Computed values

- Ta2Ru in C2/m, no. 12, +2.4% uniaxial deformation along [100]: DFT-PBEsol calculated band gap 0.00 eV
- KNaSr2Cl6 in R3, no. 146, -2.4% biaxial strain parallel to (10-10): OFR2 calculated band gap 5.36 eV